Simulation summary

| Crystal | Space group | System | Theory | Remark | Result | observed |
|---|---|---|---|---|---|---|
| cubic BP | - | under +2.25% shear between [110] and [001] | GFN1-xTB (tight binding) | - | orientationally averaged effective hole mass (harmonic average) 0.237 m0; strain energy Es 2.997 meV/atom; shearing stress (τ) 3.574 GPa | - |
| hexagonal TiAs | #194 | lattice parameters set to TiS values | DFT (r2SCAN) | - | density of states N(E) averaged over approximately EF ± 0.2 eV 0.974 states/eV per atom; ⟨vF⟩ 3.202 10⁵ m/s | - |
| CsCl-type RuSi | #221 | [110] axis strained uniaxially by +1.5% | DFT-PBEsol | without LO-TO splitting | top zone-centre optical mode 262 cm⁻¹ | - |
| trigonal CdZn2S3 | #156 | - | DFT (LDA) | - | ΔHf -0.80 eV atom⁻¹ | - |
| trigonal NbRu3Al2 | #164 | - | DFT-PBEsol | - | bulk resistivity at room temperature 17.4 μΩ·cm | - |
| hexagonal YSc3B8 | #191 | - | DFT-PBEsol | - | compression modulus 192 GPa | - |
| trigonal ordered Ga0.5Al0.5N | #156 | +2.4% isotropic strain within the (0001) plane | RPBE | - | me* 0.20 m0 | - |
| antifluorite Mg2Ge | - | - | HSE06@PBE | - | calculated smallest valence-to-conduction band gap at the same k-point 1.693 eV | smallest direct gap 1.6 eV (fluorite, Γ15 to Γ1 transition, from optical spectra) |